PBEsol gives ZrO2: monoclinic ZrO2 with 1 C added and 3 O removed, in charge state −1, structure ee7a66 an energy from the start of 0.64 eV.
PBEsol gives Si: silicon with 4 Si added, in charge state +2, structure 381408 an energy from the start of 0.60 eV.
r²SCAN predicts that SiO2: α-quartz with 2 C, 1 N and 1 H added, and 2 Si removed, structure ff522c has an energy from the start of -0.52 eV.
PBEsol predicts that SiC: 4H-SiC with 1 B, 2 C and 1 N added, and 1 Si removed, in charge state +1, structure 388cf9 has an energy from the start of -0.68 eV.
PBEsol gives Al2O3: the α-Al2O3(0001) surface with 2 Al and 2 F added, and 1 O removed, structure 8531f0 an energy from the start of 0.32 eV.
r²SCAN gives HfO2: the (−111) surface of monoclinic HfO2 with 2 F, 2 N, 1 O and 1 H added, structure 11a48f an energy from the start of -0.94 eV.
r²SCAN predicts that GaN: GaN with 1 Mg and 1 Zn added, and 2 Ga and 1 N removed, structure 826910 has an energy from the start of -1.07 eV.
PBEsol predicts that InP: the InP(110) surface with 2 O and 2 H added, and 3 In removed, structure 8b1f9a has an energy from the start of 0.34 eV.
PBEsol predicts that In2O3: In2O3 with 1 Ga, 1 Sn and 1 H added, and 2 In and 1 O removed, in charge state +2, structure 61ec16 has an energy from the start of -0.75 eV.
PBEsol predicts that MoS2: monolayer MoS2 with 3 O added, structure 5e6bb5 has an energy from the start of -2.81 eV.
PBEsol gives MoSe2: monolayer MoSe2 with 3 H added and 2 Se removed, structure 81dd48 an energy from the start of -0.18 eV.
r²SCAN predicts that WS2: monolayer WS2 with 1 Au, 1 P and 1 W added, and 2 S removed, structure ec9161 has an energy from the start of -0.83 eV.
r²SCAN gives AlN: AlN with 1 C added, and 1 Al and 2 N removed, in charge state +1, structure 9722b8 an energy from the start of -2.10 eV.
r²SCAN gives Cu: the Cu(111) surface with 3 O and 3 H added, structure b06fcf an energy from the start of -3.92 eV.
PBEsol predicts that MgO: MgO with 1 C and 2 H added, and 1 Mg removed, in charge state +2, structure 50ba8c has an energy from the start of -1.12 eV.